Relaxed structures from a DFT study of the reaction O-H* + O-GaEt2* → (O)2GaEt* + C2H6 (later ligand exchange; following O-H* + GaEt3 → O-GaEt2* + C2H6; the grafted Ga is bonded to one O and one OH of the surface) on hydroxylated rutile SnO2(110), with 4.7 terminal OH and 4.7 bridging OH per nm²

They can include metastable forms and reference structures, such as a clean host or a free molecule. Learned potentials proposed many of the starting structures, and made any amorphous part.

A slab (C4GaH33O108Sn48), relaxed in r2SCAN+rVV10 with the first 90 atoms held:
194
Lattice="11.7086 0 0 4.0184 10.9974 0 0 0 30" pbc="T T F"
H 0.828 0.143 6.003
H 3.453 1.976 6.006
H 6.062 3.806 6
H 8.692 5.643 6.003
H 11.317 7.475 6.007
H 13.927 9.304 6.001
O 2.922 1.295 6.444
O 5.537 3.125 6.444
O 8.164 4.962 6.444
O 10.786 6.794 6.445
O 13.402 8.622 6.445
O 4.319 10.459 6.444
H 6.565 1.755 6.693
H 9.187 3.588 6.692
H 11.807 5.422 6.694
H 2.718 7.256 6.695
H 5.341 9.089 6.694
H 7.963 10.921 6.693
O 7.095 1.01 7.107
O 9.716 2.843 7.107
O 12.337 4.676 7.109
O 3.249 6.51 7.108
O 5.871 8.343 7.108
O 8.492 10.176 7.108
O 9.669 0.12 8.24
O 12.29 1.953 8.241
O 3.202 3.786 8.242
O 5.824 5.619 8.24
O 8.445 7.452 8.241
O 11.066 9.284 8.242
Sn 2.659 1.777 8.392
Sn 5.279 3.61 8.392
Sn 7.901 5.443 8.391
Sn 10.522 7.275 8.392
Sn 13.143 9.109 8.392
Sn 4.056 10.942 8.392
Sn 8.5 1.793 8.464
Sn 11.122 3.626 8.466
Sn 2.034 5.459 8.466
Sn 4.655 7.292 8.465
Sn 7.277 9.125 8.466
Sn 9.898 10.958 8.466
O 4.719 1.633 8.638
O 7.339 3.466 8.635
O 9.961 5.299 8.638
O 12.582 7.132 8.639
O 3.494 8.965 8.635
O 6.116 10.798 8.637
O 7.262 0.776 9.745
O 9.883 2.609 9.745
O 12.504 4.442 9.746
O 3.417 6.274 9.745
O 6.038 8.107 9.745
O 8.659 9.94 9.746
O 11.658 0.071 10.449
O 2.571 1.904 10.45
O 5.192 3.738 10.449
O 7.813 5.571 10.449
O 10.434 7.403 10.45
O 13.055 9.236 10.45
Sn 1.314 0.911 11.747
O 5.114 1.058 11.712
Sn 3.936 2.744 11.747
O 7.735 2.891 11.712
Sn 6.556 4.577 11.747
O 10.356 4.724 11.713
Sn 9.178 6.41 11.747
O 12.977 6.557 11.713
Sn 11.799 8.243 11.747
O 3.89 8.39 11.713
Sn 14.42 10.076 11.748
O 6.511 10.223 11.714
Sn 7.173 0.905 11.802
Sn 9.794 2.737 11.802
Sn 12.415 4.57 11.802
Sn 3.328 6.403 11.802
Sn 5.949 8.236 11.802
Sn 8.57 10.069 11.803
O 9.226 0.759 11.857
O 11.847 2.592 11.857
O 2.76 4.425 11.857
O 5.381 6.258 11.858
O 8.002 8.091 11.858
O 10.623 9.924 11.857
O 2.657 1.782 13.054
O 5.278 3.615 13.054
O 7.899 5.448 13.054
O 10.52 7.281 13.055
O 13.141 9.114 13.055
O 4.054 10.947 13.054
O 7.121 0.975 13.846
O 9.743 2.811 13.846
O 12.364 4.643 13.846
O 3.281 6.471 13.848
O 5.901 8.303 13.848
O 8.523 10.137 13.85
O 9.643 0.166 15.041
O 12.263 1.998 15.04
O 5.798 5.666 15.048
O 8.417 7.495 15.045
Sn 11.697 0.018 15.101
Sn 2.604 1.848 15.105
Sn 5.229 3.686 15.097
O 3.174 3.827 15.055
Sn 7.851 5.517 15.102
Sn 10.47 7.35 15.099
Sn 13.096 9.187 15.102
O 11.039 9.329 15.056
Sn 5.843 0.013 15.157
O 4.664 1.699 15.192
Sn 8.467 1.846 15.152
O 7.287 3.532 15.188
Sn 11.088 3.677 15.155
O 9.909 5.364 15.188
Sn 13.707 5.512 15.15
O 12.53 7.199 15.193
Sn 4.624 7.348 15.157
O 3.445 9.028 15.178
Sn 7.24 9.174 15.152
O 6.066 10.859 15.184
O 7.206 0.858 16.446
O 12.45 4.523 16.448
O 3.367 6.352 16.447
O 9.832 2.684 16.452
O 5.981 8.201 16.467
O 8.593 10.015 16.457
O 11.629 0.125 17.147
O 2.513 1.942 17.165
O 5.145 3.815 17.151
O 7.763 5.648 17.16
O 10.373 7.473 17.155
O 13.037 9.306 17.156
O 5.059 1.113 18.252
O 7.688 2.957 18.266
O 10.302 4.786 18.272
O 12.934 6.616 18.265
O 3.847 8.444 18.296
Sn 3.904 2.786 18.414
Sn 6.528 4.623 18.438
Sn 9.144 6.455 18.445
Sn 11.776 8.289 18.41
O 6.468 10.269 18.393
Sn 1.259 0.951 18.47
Sn 7.121 0.979 18.503
Sn 9.748 2.803 18.513
Sn 12.364 4.644 18.506
Sn 3.284 6.46 18.495
Sn 5.889 8.312 18.535
Sn 8.541 10.127 18.509
Sn 14.406 10.14 18.459
O 9.186 0.802 18.646
O 11.824 2.649 18.649
O 2.734 4.457 18.637
O 10.617 9.96 18.614
O 5.366 6.301 18.663
O 7.962 8.124 18.703
O 2.695 1.768 19.792
O 5.306 3.568 19.784
O 7.931 5.401 19.804
O 10.557 7.25 19.787
O 13.163 9.059 19.778
O 4.051 10.953 19.777
H 3.209 1.051 20.237
H 5.837 2.82 20.195
H 8.46 4.654 20.215
H 11.087 6.509 20.205
H 13.684 8.329 20.208
O 6.845 1.443 20.451
O 9.498 3.279 20.465
O 12.119 5.123 20.458
O 3.065 6.882 20.458
O 8.446 10.608 20.465
O 5.527 8.549 20.589
H 6.272 0.768 20.849
H 4.96 7.792 20.829
H 8.991 2.588 20.915
H 11.582 4.446 20.896
H 2.541 6.192 20.89
H 8.106 9.881 20.999
Ga 4.608 10.139 21.455
H 13.235 10.889 21.515
H 1.059 2.207 21.85
H 2.855 0.367 22.002
H 14.286 8.643 22.144
C 1.868 0.265 22.449
C 14.715 9.59 22.471
C 13.649 10.693 22.505
C 1.277 1.646 22.762
H 10.035 0.639 22.88
H 12.811 10.422 23.154
H 12.056 1.566 23.328
H 1.966 2.252 23.357
H 6.048 10.713 23.384
H 15.088 9.409 23.486

A slab (C4GaH33O108Sn48), relaxed in r2SCAN+rVV10 with the first 90 atoms held:
194
Lattice="11.7086 0 0 4.0184 10.9974 0 0 0 30" pbc="T T F"
H 0.828 0.143 6.003
H 3.453 1.976 6.006
H 6.062 3.806 6
H 8.692 5.643 6.003
H 11.317 7.475 6.007
H 13.927 9.304 6.001
O 2.922 1.295 6.444
O 5.537 3.125 6.444
O 8.164 4.962 6.444
O 10.786 6.794 6.445
O 13.402 8.622 6.445
O 4.319 10.459 6.444
H 6.565 1.755 6.693
H 9.187 3.588 6.692
H 11.807 5.422 6.694
H 2.718 7.256 6.695
H 5.341 9.089 6.694
H 7.963 10.921 6.693
O 7.095 1.01 7.107
O 9.716 2.843 7.107
O 12.337 4.676 7.109
O 3.249 6.51 7.108
O 5.871 8.343 7.108
O 8.492 10.176 7.108
O 9.669 0.12 8.24
O 12.29 1.953 8.241
O 3.202 3.786 8.242
O 5.824 5.619 8.24
O 8.445 7.452 8.241
O 11.066 9.284 8.242
Sn 2.659 1.777 8.392
Sn 5.279 3.61 8.392
Sn 7.901 5.443 8.391
Sn 10.522 7.275 8.392
Sn 13.143 9.109 8.392
Sn 4.056 10.942 8.392
Sn 8.5 1.793 8.464
Sn 11.122 3.626 8.466
Sn 2.034 5.459 8.466
Sn 4.655 7.292 8.465
Sn 7.277 9.125 8.466
Sn 9.898 10.958 8.466
O 4.719 1.633 8.638
O 7.339 3.466 8.635
O 9.961 5.299 8.638
O 12.582 7.132 8.639
O 3.494 8.965 8.635
O 6.116 10.798 8.637
O 7.262 0.776 9.745
O 9.883 2.609 9.745
O 12.504 4.442 9.746
O 3.417 6.274 9.745
O 6.038 8.107 9.745
O 8.659 9.94 9.746
O 11.658 0.071 10.449
O 2.571 1.904 10.45
O 5.192 3.738 10.449
O 7.813 5.571 10.449
O 10.434 7.403 10.45
O 13.055 9.236 10.45
Sn 1.314 0.911 11.747
O 5.114 1.058 11.712
Sn 3.936 2.744 11.747
O 7.735 2.891 11.712
Sn 6.556 4.577 11.747
O 10.356 4.724 11.713
Sn 9.178 6.41 11.747
O 12.977 6.557 11.713
Sn 11.799 8.243 11.747
O 3.89 8.39 11.713
Sn 14.42 10.076 11.748
O 6.511 10.223 11.714
Sn 7.173 0.905 11.802
Sn 9.794 2.737 11.802
Sn 12.415 4.57 11.802
Sn 3.328 6.403 11.802
Sn 5.949 8.236 11.802
Sn 8.57 10.069 11.803
O 9.226 0.759 11.857
O 11.847 2.592 11.857
O 2.76 4.425 11.857
O 5.381 6.258 11.858
O 8.002 8.091 11.858
O 10.623 9.924 11.857
O 2.657 1.782 13.054
O 5.278 3.615 13.054
O 7.899 5.448 13.054
O 10.52 7.281 13.055
O 13.141 9.114 13.055
O 4.054 10.947 13.054
O 7.121 0.975 13.846
O 9.743 2.811 13.846
O 12.364 4.643 13.846
O 3.282 6.471 13.848
O 5.902 8.303 13.848
O 8.524 10.137 13.85
O 9.643 0.166 15.041
O 12.263 1.998 15.04
O 5.798 5.666 15.048
O 8.417 7.495 15.045
Sn 11.697 0.018 15.101
Sn 2.604 1.848 15.105
Sn 5.228 3.686 15.098
O 3.173 3.827 15.056
Sn 7.851 5.517 15.101
Sn 13.708 5.512 15.15
Sn 10.471 7.35 15.098
Sn 13.096 9.186 15.102
O 11.039 9.329 15.057
Sn 5.843 0.013 15.157
O 4.664 1.698 15.192
Sn 8.466 1.846 15.152
O 7.287 3.532 15.187
Sn 11.087 3.678 15.154
O 9.909 5.364 15.187
O 12.53 7.199 15.192
Sn 4.624 7.348 15.156
O 3.445 9.028 15.179
Sn 7.241 9.175 15.152
O 6.066 10.859 15.184
O 7.206 0.859 16.446
O 12.45 4.523 16.448
O 3.367 6.352 16.447
O 9.831 2.685 16.451
O 5.981 8.201 16.465
O 8.593 10.016 16.457
O 11.628 0.126 17.147
O 2.513 1.941 17.167
O 5.144 3.814 17.152
O 7.763 5.647 17.159
O 10.375 7.473 17.154
O 13.037 9.305 17.156
O 5.059 1.113 18.256
O 7.687 2.956 18.266
O 10.302 4.786 18.271
O 12.935 6.616 18.266
O 3.848 8.444 18.298
Sn 3.903 2.785 18.417
Sn 6.528 4.622 18.437
Sn 9.144 6.455 18.444
Sn 11.775 8.289 18.411
O 6.468 10.27 18.392
Sn 1.258 0.951 18.472
Sn 7.122 0.978 18.503
Sn 9.748 2.804 18.512
Sn 12.364 4.644 18.506
Sn 3.285 6.46 18.495
Sn 5.89 8.312 18.532
Sn 8.541 10.128 18.509
Sn 14.406 10.139 18.458
O 9.187 0.803 18.646
O 11.823 2.649 18.648
O 2.734 4.456 18.638
O 10.617 9.961 18.612
O 5.366 6.3 18.661
O 7.963 8.124 18.699
O 2.689 1.772 19.797
O 5.306 3.568 19.785
O 7.931 5.402 19.803
O 10.557 7.25 19.787
O 13.161 9.065 19.782
O 4.052 10.945 19.775
H 5.837 2.821 20.197
H 8.46 4.655 20.213
H 11.088 6.507 20.204
H 13.682 8.334 20.208
H 3.197 1.064 20.261
O 6.847 1.441 20.452
O 9.495 3.28 20.464
O 12.114 5.123 20.457
O 3.068 6.883 20.458
O 8.447 10.595 20.468
O 5.543 8.547 20.588
H 4.975 7.792 20.831
H 6.275 0.766 20.85
H 8.981 2.593 20.911
H 11.575 4.446 20.891
H 2.544 6.193 20.891
H 8.123 9.852 20.99
Ga 4.621 10.134 21.453
H 13.316 10.973 21.611
H 2.889 0.191 22.133
H 1.592 1.358 22.148
H 14.254 8.666 22.104
C 1.846 0.328 22.418
C 14.745 9.564 22.475
C 13.757 10.733 22.581
H 10.224 0.644 22.95
H 12.932 10.509 23.264
H 3.412 9.305 23.471
C 1.697 0.132 23.931
H 5.967 10.111 24.236
H 0.676 0.323 24.266
H 2.353 0.808 24.487

A slab (C4GaH33O108Sn48), relaxed in r2SCAN+rVV10 with the first 90 atoms held:
194
Lattice="11.7086 0 0 4.0184 10.9974 0 0 0 30" pbc="T T F"
H 0.828 0.143 6.003
H 3.453 1.976 6.006
H 6.062 3.806 6
H 8.692 5.643 6.003
H 11.317 7.475 6.007
H 13.927 9.304 6.001
O 2.922 1.295 6.444
O 5.537 3.125 6.444
O 8.164 4.962 6.444
O 10.786 6.794 6.445
O 13.402 8.622 6.445
O 4.319 10.459 6.444
H 6.565 1.755 6.693
H 9.187 3.588 6.692
H 11.807 5.422 6.694
H 2.718 7.256 6.695
H 5.341 9.089 6.694
H 7.963 10.921 6.693
O 7.095 1.01 7.107
O 9.716 2.843 7.107
O 12.337 4.676 7.109
O 3.249 6.51 7.108
O 5.871 8.343 7.108
O 8.492 10.176 7.108
O 9.669 0.12 8.24
O 12.29 1.953 8.241
O 3.202 3.786 8.242
O 5.824 5.619 8.24
O 8.445 7.452 8.241
O 11.066 9.284 8.242
Sn 2.659 1.777 8.392
Sn 5.279 3.61 8.392
Sn 7.901 5.443 8.391
Sn 10.522 7.275 8.392
Sn 13.143 9.109 8.392
Sn 4.056 10.942 8.392
Sn 8.5 1.793 8.464
Sn 11.122 3.626 8.466
Sn 2.034 5.459 8.466
Sn 4.655 7.292 8.465
Sn 7.277 9.125 8.466
Sn 9.898 10.958 8.466
O 4.719 1.633 8.638
O 7.339 3.466 8.635
O 9.961 5.299 8.638
O 12.582 7.132 8.639
O 3.494 8.965 8.635
O 6.116 10.798 8.637
O 7.262 0.776 9.745
O 9.883 2.609 9.745
O 12.504 4.442 9.746
O 3.417 6.274 9.745
O 6.038 8.107 9.745
O 8.659 9.94 9.746
O 11.658 0.071 10.449
O 2.571 1.904 10.45
O 5.192 3.738 10.449
O 7.813 5.571 10.449
O 10.434 7.403 10.45
O 13.055 9.236 10.45
Sn 1.314 0.911 11.747
O 5.114 1.058 11.712
Sn 3.936 2.744 11.747
O 7.735 2.891 11.712
Sn 6.556 4.577 11.747
O 10.356 4.724 11.713
Sn 9.178 6.41 11.747
O 12.977 6.557 11.713
Sn 11.799 8.243 11.747
O 3.89 8.39 11.713
Sn 14.42 10.076 11.748
O 6.511 10.223 11.714
Sn 7.173 0.905 11.802
Sn 9.794 2.737 11.802
Sn 12.415 4.57 11.802
Sn 3.328 6.403 11.802
Sn 5.949 8.236 11.802
Sn 8.57 10.069 11.803
O 9.226 0.759 11.857
O 11.847 2.592 11.857
O 2.76 4.425 11.857
O 5.381 6.258 11.858
O 8.002 8.091 11.858
O 10.623 9.924 11.857
O 2.657 1.782 13.054
O 5.278 3.615 13.054
O 7.899 5.448 13.054
O 10.52 7.281 13.055
O 13.141 9.114 13.055
O 4.054 10.947 13.054
O 7.121 0.976 13.847
O 9.742 2.811 13.847
O 12.363 4.643 13.846
O 3.28 6.472 13.847
O 5.901 8.304 13.848
O 8.523 10.138 13.85
O 9.644 0.167 15.04
O 12.262 1.998 15.038
O 5.798 5.666 15.046
O 8.417 7.496 15.043
Sn 11.696 0.018 15.103
Sn 2.604 1.848 15.104
Sn 5.228 3.686 15.096
O 3.173 3.827 15.054
Sn 7.851 5.517 15.101
Sn 13.706 5.512 15.149
Sn 10.47 7.35 15.098
Sn 13.096 9.187 15.104
O 11.039 9.33 15.056
Sn 5.843 0.014 15.157
O 4.664 1.698 15.191
Sn 8.467 1.846 15.153
O 7.287 3.533 15.188
Sn 11.087 3.677 15.154
O 9.909 5.364 15.188
O 12.53 7.199 15.194
Sn 4.624 7.347 15.154
O 3.445 9.028 15.181
Sn 7.241 9.175 15.151
O 6.065 10.859 15.184
O 7.209 0.854 16.447
O 12.449 4.523 16.447
O 3.366 6.351 16.444
O 9.832 2.684 16.453
O 5.983 8.198 16.463
O 8.594 10.014 16.456
O 5.145 3.816 17.148
O 11.627 0.129 17.153
O 2.51 1.941 17.163
O 7.763 5.651 17.159
O 10.372 7.477 17.155
O 13.034 9.312 17.159
O 5.063 1.115 18.242
O 7.688 2.957 18.263
O 10.302 4.788 18.272
O 12.932 6.618 18.263
O 3.845 8.444 18.291
Sn 3.903 2.787 18.41
Sn 6.528 4.623 18.435
Sn 9.144 6.458 18.446
Sn 11.774 8.292 18.411
O 6.463 10.265 18.383
Sn 1.261 0.952 18.478
Sn 7.121 0.979 18.503
Sn 9.748 2.805 18.513
Sn 12.363 4.644 18.506
Sn 3.282 6.46 18.49
Sn 5.888 8.308 18.527
Sn 8.536 10.132 18.509
Sn 14.409 10.141 18.465
O 2.732 4.457 18.635
O 10.609 9.962 18.63
O 9.187 0.803 18.653
O 11.824 2.649 18.655
O 5.363 6.298 18.654
O 7.963 8.128 18.705
O 2.708 1.76 19.789
O 5.305 3.571 19.78
O 7.929 5.403 19.802
O 10.557 7.251 19.788
O 13.161 9.061 19.781
O 4.064 10.943 19.791
H 3.246 1.028 20.201
H 5.836 2.825 20.194
H 8.458 4.657 20.213
H 11.088 6.509 20.205
H 13.682 8.328 20.205
O 6.846 1.45 20.45
O 9.491 3.282 20.464
O 12.119 5.124 20.457
O 3.066 6.881 20.454
O 8.397 10.662 20.454
O 5.523 8.521 20.579
H 4.951 7.764 20.807
H 6.273 0.78 20.855
H 8.975 2.594 20.909
H 11.583 4.446 20.893
H 2.544 6.19 20.886
H 8.008 9.971 21.003
Ga 4.617 10.103 21.466
H 13.298 10.969 21.541
H 2.412 0.919 21.964
H 14.237 8.658 22.088
C 1.964 0.087 22.504
C 14.706 9.568 22.458
C 13.695 10.72 22.527
H 6.793 10.383 22.729
H 10.126 0.631 22.937
H 12.84 10.469 23.162
H 15.057 9.326 23.467
H 0.602 1.364 23.639
C 1.374 0.613 23.819
H 2.143 1.081 24.439
H 4.937 10.816 24.413

A slab (C4GaH33O108Sn48), relaxed in r2SCAN+rVV10 with the first 90 atoms held:
194
Lattice="11.7086 0 0 4.0184 10.9974 0 0 0 30" pbc="T T F"
H 0.828 0.143 6.003
H 3.453 1.976 6.006
H 6.062 3.806 6
H 8.692 5.643 6.003
H 11.317 7.475 6.007
H 13.927 9.304 6.001
O 2.922 1.295 6.444
O 5.537 3.125 6.444
O 8.164 4.962 6.444
O 10.786 6.794 6.445
O 13.402 8.622 6.445
O 4.319 10.459 6.444
H 6.565 1.755 6.693
H 9.187 3.588 6.692
H 11.807 5.422 6.694
H 2.718 7.256 6.695
H 5.341 9.089 6.694
H 7.963 10.921 6.693
O 7.095 1.01 7.107
O 9.716 2.843 7.107
O 12.337 4.676 7.109
O 3.249 6.51 7.108
O 5.871 8.343 7.108
O 8.492 10.176 7.108
O 9.669 0.12 8.24
O 12.29 1.953 8.241
O 3.202 3.786 8.242
O 5.824 5.618 8.24
O 8.445 7.452 8.241
O 11.066 9.284 8.242
Sn 2.659 1.777 8.392
Sn 5.279 3.61 8.392
Sn 7.901 5.443 8.391
Sn 10.522 7.275 8.392
Sn 13.143 9.109 8.392
Sn 4.056 10.942 8.392
Sn 8.5 1.793 8.464
Sn 11.122 3.626 8.466
Sn 2.034 5.459 8.466
Sn 4.655 7.292 8.465
Sn 7.277 9.125 8.466
Sn 9.898 10.958 8.466
O 4.719 1.633 8.638
O 7.339 3.466 8.635
O 9.961 5.299 8.638
O 12.582 7.132 8.638
O 3.494 8.965 8.635
O 6.116 10.798 8.637
O 7.262 0.776 9.745
O 9.883 2.609 9.745
O 12.504 4.442 9.746
O 3.417 6.274 9.746
O 6.038 8.107 9.745
O 8.659 9.94 9.746
O 11.658 0.071 10.449
O 2.571 1.904 10.45
O 5.192 3.738 10.449
O 7.813 5.57 10.449
O 10.434 7.403 10.45
O 13.056 9.236 10.45
Sn 1.314 0.911 11.747
O 5.114 1.058 11.712
Sn 3.936 2.744 11.747
O 7.735 2.891 11.712
Sn 6.556 4.577 11.747
O 10.356 4.724 11.713
Sn 9.178 6.41 11.747
O 12.977 6.557 11.713
Sn 11.799 8.243 11.747
O 3.89 8.39 11.713
Sn 14.42 10.076 11.748
O 6.511 10.223 11.714
Sn 7.173 0.904 11.802
Sn 9.794 2.737 11.802
Sn 12.415 4.57 11.802
Sn 3.328 6.403 11.802
Sn 5.949 8.236 11.802
Sn 8.57 10.069 11.802
O 9.226 0.759 11.857
O 11.847 2.592 11.857
O 2.76 4.425 11.858
O 5.381 6.258 11.858
O 8.002 8.091 11.858
O 10.623 9.924 11.857
O 2.657 1.782 13.054
O 5.278 3.615 13.054
O 7.899 5.448 13.054
O 10.52 7.28 13.054
O 13.141 9.114 13.054
O 4.054 10.947 13.054
O 7.127 0.972 13.849
O 9.742 2.807 13.847
O 12.365 4.643 13.846
O 3.277 6.475 13.846
O 5.903 8.304 13.848
O 8.523 10.136 13.848
O 12.264 1.999 15.04
O 3.176 3.831 15.04
O 8.42 7.499 15.048
O 11.038 9.328 15.045
Sn 11.699 0.022 15.102
O 9.642 0.165 15.056
Sn 2.609 1.851 15.1
Sn 5.226 3.681 15.105
Sn 7.85 5.518 15.097
O 5.795 5.66 15.055
Sn 10.473 7.349 15.101
Sn 13.092 9.183 15.098
Sn 5.844 0.01 15.151
O 4.669 1.694 15.183
Sn 8.465 1.846 15.157
O 7.285 3.531 15.192
Sn 11.088 3.678 15.152
O 9.909 5.365 15.187
Sn 13.709 5.51 15.154
O 12.53 7.196 15.187
Sn 4.62 7.344 15.15
O 3.443 9.031 15.191
Sn 7.246 9.18 15.156
O 6.067 10.86 15.178
O 9.827 2.691 16.446
O 3.363 6.355 16.447
O 5.989 8.185 16.447
O 7.196 0.851 16.456
O 12.452 4.517 16.451
O 8.603 10.033 16.465
O 2.541 1.958 17.147
O 11.641 0.14 17.156
O 5.134 3.773 17.167
O 7.766 5.646 17.152
O 10.385 7.48 17.159
O 12.997 9.305 17.154
O 7.68 2.945 18.256
O 10.309 4.789 18.266
O 12.924 6.619 18.272
O 3.847 8.449 18.264
O 6.47 10.276 18.299
O 5.071 1.105 18.39
Sn 6.524 4.618 18.416
Sn 9.149 6.455 18.437
Sn 11.766 8.287 18.443
Sn 14.397 10.122 18.411
Sn 1.301 0.974 18.458
Sn 7.144 0.963 18.509
Sn 3.88 2.783 18.471
Sn 9.744 2.811 18.503
Sn 12.369 4.636 18.512
Sn 3.277 6.476 18.505
Sn 5.906 8.292 18.495
Sn 8.512 10.144 18.531
O 9.22 0.796 18.61
O 11.809 2.635 18.646
O 2.736 4.481 18.648
O 5.356 6.289 18.636
O 7.987 8.133 18.662
O 10.585 9.956 18.697
O 2.656 1.78 19.776
O 5.31 3.605 19.797
O 7.927 5.401 19.785
O 10.552 7.235 19.803
O 13.178 9.084 19.787
O 4.075 10.896 19.781
H 8.457 4.654 20.198
H 11.081 6.489 20.214
H 13.708 8.343 20.205
H 4.597 10.164 20.206
H 5.815 2.897 20.262
O 7.051 1.428 20.467
O 9.47 3.272 20.453
O 12.117 5.112 20.464
O 3.032 6.956 20.457
O 5.682 8.714 20.457
O 8.17 10.381 20.588
H 7.609 9.623 20.836
H 8.898 2.597 20.85
H 11.601 4.424 20.91
H 2.495 6.279 20.894
H 5.151 8.027 20.885
H 6.73 0.684 20.99
Ga 3.226 0.968 21.454
H 11.933 1.815 21.609
H 5.513 2.034 22.133
H 5.171 10.493 22.096
H 4.203 3.187 22.164
C 4.469 2.157 22.423
C 1.641 0.392 22.473
C 0.652 1.56 22.581
H 1.133 2.463 22.971
H 11.526 1.327 23.249
H 2.014 0.129 23.468
C 4.33 1.946 23.935
H 4.597 0.928 24.23
H 3.307 2.118 24.276
H 4.977 2.626 24.496

A slab (C4GaH33O108Sn48), relaxed in r2SCAN+rVV10 with the first 90 atoms held:
194
Lattice="11.7086 0 0 4.0184 10.9974 0 0 0 32.5" pbc="T T F"
H 0.828 0.143 6.004
H 3.453 1.976 6.006
H 6.062 3.806 6
H 8.692 5.643 6.003
H 11.317 7.475 6.007
H 13.927 9.304 6.001
O 2.922 1.295 6.444
O 5.537 3.125 6.444
O 8.164 4.962 6.444
O 10.786 6.794 6.445
O 13.402 8.622 6.445
O 4.319 10.459 6.444
H 6.565 1.755 6.693
H 9.187 3.588 6.692
H 11.807 5.422 6.694
H 2.718 7.256 6.695
H 5.341 9.089 6.694
H 7.963 10.921 6.693
O 7.095 1.01 7.107
O 9.716 2.843 7.107
O 12.337 4.676 7.109
O 3.249 6.51 7.108
O 5.871 8.343 7.108
O 8.492 10.176 7.108
O 9.669 0.12 8.24
O 12.29 1.953 8.241
O 3.202 3.786 8.242
O 5.824 5.619 8.24
O 8.445 7.452 8.241
O 11.066 9.284 8.242
Sn 2.659 1.777 8.392
Sn 5.279 3.61 8.392
Sn 7.901 5.443 8.391
Sn 10.522 7.275 8.392
Sn 13.143 9.109 8.392
Sn 4.056 10.942 8.392
Sn 8.5 1.793 8.464
Sn 11.122 3.626 8.466
Sn 2.034 5.459 8.466
Sn 4.655 7.292 8.465
Sn 7.277 9.125 8.466
Sn 9.898 10.958 8.466
O 4.719 1.633 8.638
O 7.339 3.466 8.635
O 9.961 5.299 8.638
O 12.582 7.132 8.639
O 3.494 8.965 8.635
O 6.116 10.798 8.637
O 7.262 0.776 9.745
O 9.883 2.609 9.745
O 12.504 4.442 9.746
O 3.417 6.274 9.745
O 6.038 8.107 9.745
O 8.659 9.94 9.746
O 11.658 0.071 10.449
O 2.571 1.904 10.45
O 5.192 3.738 10.449
O 7.813 5.571 10.449
O 10.434 7.403 10.45
O 13.055 9.236 10.45
Sn 1.314 0.911 11.747
O 5.114 1.058 11.712
Sn 3.936 2.744 11.747
O 7.735 2.891 11.712
Sn 6.556 4.577 11.747
O 10.356 4.724 11.713
Sn 9.178 6.41 11.747
O 12.977 6.557 11.713
Sn 11.799 8.243 11.747
O 3.89 8.39 11.713
Sn 14.42 10.076 11.748
O 6.511 10.223 11.714
Sn 7.173 0.905 11.802
Sn 9.794 2.737 11.802
Sn 12.415 4.57 11.802
Sn 3.328 6.403 11.802
Sn 5.949 8.236 11.802
Sn 8.57 10.069 11.803
O 9.226 0.759 11.857
O 11.847 2.592 11.857
O 2.76 4.425 11.858
O 5.381 6.258 11.858
O 8.002 8.091 11.858
O 10.623 9.924 11.857
O 2.657 1.782 13.054
O 5.278 3.615 13.054
O 7.899 5.448 13.054
O 10.52 7.281 13.055
O 13.141 9.114 13.055
O 4.054 10.947 13.054
O 7.121 0.975 13.846
O 9.743 2.81 13.847
O 12.364 4.642 13.846
O 3.282 6.471 13.848
O 5.901 8.303 13.848
O 8.523 10.137 13.85
O 9.643 0.166 15.04
O 12.262 1.998 15.039
O 5.798 5.666 15.048
O 8.416 7.495 15.045
Sn 11.696 0.018 15.1
Sn 2.604 1.848 15.104
Sn 5.228 3.686 15.097
O 3.174 3.828 15.055
Sn 7.851 5.517 15.102
Sn 10.47 7.35 15.099
Sn 13.095 9.186 15.103
O 11.039 9.329 15.056
Sn 5.843 0.013 15.157
O 4.664 1.699 15.192
Sn 8.467 1.846 15.153
O 7.287 3.533 15.188
Sn 11.087 3.677 15.155
O 9.909 5.364 15.188
Sn 13.707 5.512 15.15
O 12.529 7.199 15.193
Sn 4.625 7.348 15.157
O 3.445 9.028 15.179
Sn 7.24 9.174 15.152
O 6.066 10.859 15.184
O 7.206 0.858 16.446
O 12.45 4.522 16.448
O 3.368 6.352 16.447
O 9.832 2.684 16.452
O 5.982 8.2 16.467
O 8.593 10.014 16.457
O 11.628 0.126 17.147
O 2.512 1.942 17.164
O 5.145 3.816 17.151
O 7.763 5.649 17.16
O 10.373 7.474 17.155
O 13.035 9.307 17.156
O 5.06 1.113 18.25
O 7.688 2.957 18.266
O 10.302 4.787 18.273
O 12.933 6.616 18.263
O 3.847 8.444 18.298
Sn 3.904 2.786 18.413
Sn 6.528 4.623 18.438
Sn 9.144 6.455 18.445
Sn 11.775 8.289 18.41
O 6.466 10.27 18.389
Sn 1.259 0.951 18.47
Sn 7.121 0.979 18.503
Sn 9.748 2.804 18.513
Sn 12.364 4.644 18.506
Sn 3.284 6.46 18.495
Sn 5.888 8.313 18.534
Sn 8.539 10.128 18.509
Sn 14.405 10.14 18.458
O 9.186 0.803 18.645
O 2.734 4.456 18.636
O 10.615 9.961 18.616
O 11.824 2.65 18.65
O 5.366 6.302 18.664
O 7.962 8.125 18.703
O 2.697 1.766 19.789
O 5.305 3.569 19.784
O 7.931 5.401 19.804
O 10.556 7.25 19.787
O 13.163 9.059 19.778
O 4.049 10.953 19.776
H 3.213 1.047 20.232
H 5.835 2.822 20.196
H 8.46 4.655 20.215
H 11.087 6.509 20.205
H 13.683 8.328 20.206
O 6.846 1.444 20.451
O 9.501 3.279 20.466
O 12.121 5.125 20.458
O 3.061 6.88 20.457
O 8.435 10.615 20.464
O 5.532 8.557 20.59
H 4.973 7.797 20.837
H 6.276 0.769 20.852
H 8.993 2.588 20.916
H 11.59 4.447 20.9
H 2.53 6.191 20.885
H 8.088 9.891 20.998
Ga 4.604 10.143 21.456
H 13.255 10.901 21.535
H 1.004 2.209 21.761
H 2.835 0.397 22.013
H 14.295 8.622 22.12
C 1.839 0.304 22.443
C 14.719 9.565 22.467
C 13.645 10.659 22.526
C 1.232 1.691 22.695
H 10.016 0.588 22.956
H 12.792 10.353 23.139
H 12.012 1.623 23.266
H 1.913 2.331 23.262
H 6.002 10.786 23.4
H 15.092 9.364 23.478
